Calculated properties

MACE-MPA-0 (machine-learned potential) run on orthorhombic Ag1 Au2 Cd2 Mg1 Y3 [Amm2, no. 38] finished: transverse speed of sound in a polycrystal = 1.739 km/s, elastic Debye temperature = 203.6 K
HSE06 run on tetragonal Co2 Fe1 Pt1 [I-4m2, no. 119], (100)-oriented surface, 3.6 Å film (remark: doubtful: it includes the strain energy of another functional's geometry) finished: surface energy = 1.8 J/m²
r2SCAN+SOC run on TaIr [Pmma], V substituting for Ir (site 1 of 2), 1 in 12 finished: density of states within about 0.4 eV of the Fermi level = 0.758 states/eV per atom
r²SCAN run on CaMg6Y2 [P6/mmm], (11-20) surface, 13.5 Å film finished: density of states within about 0.2 eV of the Fermi level = 1.026 states/eV per atom
rev-vdW-DF2 run on orthorhombic mercury(II) selenide [Pnma, no. 62], freestanding sheet, 2 layers finished: electron affinity = 4.5 eV
HSE06 run on tetragonal Al3 Cu1 Ni2 [P4/mmm, no. 123], (110)-oriented surface, 6.1 Å film finished: density of states within about 0.2 eV of the Fermi level = 0.279 states/eV per atom
r²SCAN run on tetragonal Au2 Sr1 Zn2 [I4/mmm, no. 139] finished: density of states within about 0.2 eV of the Fermi level = 0.397 states/eV per atom
AM05 run on rhombohedral O6 Sc2 Ti1 V1 [R3, no. 146], neutral vacant scandium site (Va(Sc)) (site 2 of 2), 40-atom cell, from the pure elements (remark: not the ground state; doubtful: it includes the strain energy of another functional's geometry) finished: formation energy = 4.5 eV
HSEsol run on tetragonal Cl5 Fr2 Mo1 O1 [I4mm, no. 107], (100)-oriented surface, 10.9 Å film finished: magnetic moment = 0.1 μB per atom
HSE06 run on cubic Mo13 Nb3 [Pm-3m, no. 221] finished: computed band gap = 0.0 eV
GGA-PBEsol run on CaCu5-type YbNi5, iron substituting for nickel (Fe(Ni)) (8-fold site), 1 in 30 finished: spin polarisation near the Fermi level = -41.72 %, largest spin moment on one atom = 2.575 μB
GGA-PBEsol run on HfSn2PtS8 [P3m1], Br substituting for S (site 6 of 8), 1 in 24 (remark: doubtful) finished: net spin moment of the cell = 0.000 μB, largest spin moment on one atom = 0.000 μB
GGA-PBEsol run on monoclinic Ag1 Au6 Sn5 [Pm, no. 6] finished: density of states within about 0.4 eV of the Fermi level = 0.373 states/eV per atom
r2SCAN+D3(BJ) run on monoclinic C7 Hf5 Nb1 Ti1 [Cm, no. 8], neutral vacant hafnium site (Va(Hf)) (site 5 of 5), 42-atom cell finished: density of states within about 0.4 eV of the Fermi level = 0.323 states/eV per atom
r²SCAN run on cubic Cu1 Ni1 Ti1 Zn1 [F-43m, no. 216], manganese substituting for titanium (Mn(Ti)), 1 in 8 finished: density of states within about 0.4 eV of the Fermi level = 0.631 states/eV per atom, spin polarisation near the Fermi level = -4.65 %, net spin moment of the cell = 4.108 μB, largest spin moment on one atom = 3.872 μB
optB88-vdW run on SrCa3Mg4 [P4/mmm], Zr substituting for Ca (site 1 of 3), 8.33% Zr finished: density of states within about 0.4 eV of the Fermi level = 0.852 states/eV per atom
PBEsol+D3(BJ) run on monoclinic Al3 Ga4 N3 P4 [Cm, no. 8], carbon substituting for nitrogen (C(N)) (next to 4 Al), 1 in 9 finished: computed gap between filled and empty levels = 0.000 eV
HSE06 run on tetragonal Ag4 O5 Te1 [I4/m, no. 87], (001)-oriented surface, 5.9 Å film finished: computed smallest direct gap = 1.297 eV
rev-vdW-DF2 run on monoclinic Ga2 In6 S2 Se3 Te3 [Cm, no. 8] finished: energy of mixing from In3GaSe3S and In3GaTe3S in the R3m structure = 4.823 meV/atom
HISS run on tetragonal As5 Hf1 La4 [I4, no. 79], (100)-oriented surface, 18.8 Å film (remark: doubtful) finished: density of states within about 0.2 eV of the Fermi level = 0.234 states/eV per atom
PET-OMat-S (machine-learned potential) run on tetragonal Cu2 Mn1 Pt1 [I4/mmm, no. 139] finished: formation energy = -0.2 eV per atom
r2SCAN+D3(BJ)-ATM run on trigonal Cs1 I1 O6 Pd1 [P312, no. 149] finished: electron effective mass = 2.11 electron masses
GGA-PBEsol run on Mn3Si [Pmmn] (remark: doubtful) finished: magnetic moment = 0.1 μB per atom
PET-OMat-S (machine-learned potential) run on In7As3Sb4 [R3m] finished: bulk modulus = 40 GPa
HSE06 run on orthorhombic Ag2 Al6 As1 P3 Te4 [Fmm2, no. 42] finished: formation energy = -0.6 eV per atom
GGA-PBEsol run on triclinic Al1 As2 In1 O1 Rb2 [P1, no. 1] finished: computed band gap = 1.2 eV
r²SCAN run on tetragonal Cr1 Ga1 Pt6 [P4/mmm, no. 123], neutral chromium-on-gallium antisite defect (Cr(Ga)), 32-atom cell finished: density of states within about 0.4 eV of the Fermi level = 0.942 states/eV per atom, spin polarisation near the Fermi level = 41.15 %, net spin moment of the cell = 15.12 μB, largest spin moment on one atom = 3.276 μB
GGA-PBEsol run on Ca2ZrSnS6 [P21/c], (010) surface, 7.0 Å film finished: surface energy = 0.6 J/m²
SCAN+rVV10 run on WMo3S2Te6 [Cm], neutral Te vacancy (site 1 of 6), 24-atom cell (remark: doubtful) finished: net spin moment of the cell = 0.222 μB, largest spin moment on one atom = 0.215 μB
PET-OMAD-S (machine-learned potential) run on 3R-calcium digermanide [R-3m, no. 166], (11-20)-oriented surface, 3.9 Å film finished: surface energy = 0.8 J/m²
BEEF-vdW run on BaSr2Ga2Al3 [P63/mmc], Hg substituting for Ga, 1 in 8 finished: density of states within about 0.4 eV of the Fermi level = 0.453 states/eV per atom
LDA run on monoclinic Ge3 S1 Se1 Te1 [Cm, no. 8], (010)-oriented surface, 7.9 Å film finished: computed band gap = 0.8 eV